According to r2SCAN + T-matrix, Gd substituting for Ga (Gd_Ga) in hexagonal GaN (charge state q = 0) (remark: not checked against measurements) has a lowest resonance frequency in phonon scattering from the phase shifts, including broad resonances of 2.6 THz.
According to HSE06 (partly with r2SCAN force constants) + T-matrix, Li on C's site in 3C-SiC [F-43m] (charge +1, 2 unpaired electrons, Li relaxed off the site, like an interstitial beside a vacancy) (remark: not checked against measurements; the defect's scattering is probably a little low; a charged defect's resonance can depend on the cell's size; leaves out scattering by the defect's spin or reorientation; from a small supercell, whose images affect the defect strongly; rough, as a distortion around the defect is nearly unstable) has a lowest resonance frequency in phonon scattering from the phase shifts, including broad resonances of 2.0 THz.
According to HSE06 (partly with r2SCAN force constants) + T-matrix, Ce substituting for Ga (Ce_Ga) in beta-Ga2O3 [C2/m] (defect with net charge +1 on a six-coordinate (octahedral) Ga site) (remark: not checked against measurements; the defect's scattering is probably a little low; a charged defect's resonance can depend on the cell's size) has a lowest resonance frequency in phonon scattering from the phase shifts, including broad resonances of 1.8 THz.
At the PBEsol (partly with r2SCAN force constants) + T-matrix level, a substitutional Ti impurity (Ti_Si) in Si-I (charge state q = 0) (remark: not checked against measurements; from a small supercell, whose images affect the defect strongly) shows a lowest resonance frequency in phonon scattering from the phase shifts, including broad resonances of 2.2 THz.
According to r2SCAN + T-matrix, an interstitial B atom (B_i) in rocksalt MgO (charge state +3) (remark: not checked against measurements; the defect's scattering is probably a little low; a charged defect's resonance can depend on the cell's size) has a lowest resonance frequency in phonon scattering from the phase shifts, including broad resonances of 4.9 THz.
At the HSE06 (partly with r2SCAN force constants) + T-matrix level, Au substituting for In (Au_In) in cubic InP [F-43m] (charge state -2) (remark: not checked against measurements; the defect's scattering is probably a little low; a charged defect's resonance can depend on the cell's size) shows a lowest resonance frequency in phonon scattering from the phase shifts, including broad resonances of 1.3 THz.
According to HSE06 (partly with r2SCAN force constants) + T-matrix, P substituting for N (P_N) in beta-Si3N4 (6h N site, charge +1, 1 unpaired electron) (remark: not checked against measurements; the defect's scattering is probably a little low; a charged defect's resonance can depend on the cell's size; leaves out scattering by the defect's spin or reorientation; this method makes the pure crystal's conductivity far too high) has a lowest resonance frequency in phonon scattering from the phase shifts, including broad resonances of 3.0 THz.
According to r2SCAN + T-matrix, Ba substituting for Al (Ba_Al) in α-Al2O3 (charge state -1, Ba relaxed off-center) (remark: not checked against measurements; the defect's scattering is probably a little low; a charged defect's resonance can depend on the cell's size) has a lowest resonance frequency in phonon scattering from the phase shifts, including broad resonances of 3.8 THz.